| compound | symmetry | case | method | remark | result | experiment |
|---|---|---|---|---|---|---|
| zinc silicate-V | - | - | r2SCAN+D3(BJ) | - | heat of formation -2.21 eV atom⁻¹ | Zn2SiO4 (R-3): formation enthalpy -1636.7 kJ/mol, or -2.4233 eV/atom (298 K) |
| Mo2SSeTe2 | - | neutral Mo vacancy (next to 1 S, 2 Se and 3 Te) in a sheet, supercell of 36 atoms | r2SCAN+D3(BJ) | - | net spin magnetization integrated over the cell 1.999 μB; largest local spin magnetic moment μ_spin 0.379 μB | - |
| HfSeTe | Pm | nanosheet, thickness 1 layer | LDA | - | DOS within ~0.2 eV of EF 0.138 states/eV per atom | - |
| Mg2HgZnSeS3 | Cm | - | HSE06 | - | electron effective mass m* 0.20 m₀ | - |
| Hf2CrSi2 | P4/mbm | - | PBEsol | - | unit-cell parameter a 6.416 angstrom; unit-cell parameter c 3.802 angstrom | - |
| Hg5SeTe4 | I-4 | - | PBEsol | - | B0 44 GPa | - |
| Ba2TaNbO6 | Fm-3m | - | WC | - | calculated band gap 0.00 eV | - |
| Ti5V3C2N2 | Cm | (010) surface, 3.4 Å film | HSE06 | doubtful: it includes the strain energy of another functional's geometry | surface energy per unit area 2.57 J m⁻² | - |